First-principles data

Crystal; Space group; Theory; Result; experiment
XeTe2O2F10; P21/c; r²SCAN+rVV10; "volumetric mass density 4.31 g/cm^3; energy above the convex hull of competing phases 104 meV/atom; cohesion energy 3.04 eV/atom"; XeTe2O2F10 (Cmce): density = 3.64 g/cm³ (X-ray density)
tetragonal AlRuSc; No. 107; r2SCAN; "volumetric mass density 5.85 g/cm^3; energy above the convex hull of competing phases 3 meV/atom; cohesion energy 5.33 eV/atom; density of states at the Fermi energy 0.05 per eV per atom"; -
tetragonal Mn2CaF6; No. 136; r²SCAN+U; "volumetric mass density 3.47 g/cm^3; energy above the convex hull of competing phases 32 meV/atom"; -
monoclinic V5NbC3; No. 12; r2SCAN; "volumetric mass density 6.10 g/cm^3; energy above the convex hull of competing phases 106 meV/atom; cohesion energy 6.32 eV/atom; density of states at the Fermi energy 0.65 per eV per atom"; -
rhombohedral MoAg2Br6; No. 148; r²SCAN+rVV10; "volumetric mass density 5.43 g/cm^3; energy above the convex hull of competing phases 2 meV/atom; cohesion energy 2.92 eV/atom"; -
tetragonal GaMg3Ba; No. 107; r2SCAN; "volumetric mass density 3.24 g/cm^3; energy above the convex hull of competing phases 53 meV/atom; cohesion energy 2.19 eV/atom; density of states at the Fermi energy 0.54 per eV per atom"; -
monoclinic Ti2La2SiO9; No. 12; r2SCAN; "volumetric mass density 5.18 g/cm^3; energy above the convex hull of competing phases -6 meV/atom; cohesion energy 6.91 eV/atom"; -
Nb3Te4; P63/m; r2SCAN; "volumetric mass density 7.07 g/cm^3; energy above the convex hull of competing phases -41 meV/atom; cohesion energy 4.61 eV/atom; density of states at the Fermi energy 0.48 per eV per atom"; -
orthorhombic In2IrEu; No. 63; r2SCAN; "volumetric mass density 10.35 g/cm^3; energy above the convex hull of competing phases -29 meV/atom; cohesion energy 4.11 eV/atom; density of states at the Fermi energy 0.69 per eV per atom"; -
triclinic Al8Mg8PO8N7; No. 1; HSE06; "volumetric mass density 2.99 g/cm^3; energy above the convex hull of competing phases 130 meV/atom"; -
orthorhombic Bi4CaO9; No. 36; r2SCAN; "volumetric mass density 8.33 g/cm^3; energy above the convex hull of competing phases 1 meV/atom; cohesion energy 4.06 eV/atom"; -
rhombohedral Sn2Ti5N3; No. 166; r²SCAN+rVV10; "volumetric mass density 6.53 g/cm^3; energy above the convex hull of competing phases 22 meV/atom; cohesion energy 5.96 eV/atom; density of states at the Fermi energy 0.64 per eV per atom"; -
orthorhombic Zn2BaO3; No. 36; r2SCAN; "volumetric mass density 5.85 g/cm^3; energy above the convex hull of competing phases 8 meV/atom; cohesion energy 4.27 eV/atom"; -
hexagonal Lu2Se; No. 194; r2SCAN; "volumetric mass density 9.28 g/cm^3; energy above the convex hull of competing phases 31 meV/atom; cohesion energy 4.90 eV/atom; density of states at the Fermi energy 0.62 per eV per atom"; -
triclinic WNa4O5; No. 2; r2SCAN; "volumetric mass density 5.02 g/cm^3; energy above the convex hull of competing phases -131 meV/atom; cohesion energy 4.82 eV/atom"; -
orthorhombic VMnO4; No. 74; r2SCAN; "volumetric mass density 4.55 g/cm^3; energy above the convex hull of competing phases 8 meV/atom; cohesion energy 5.55 eV/atom"; -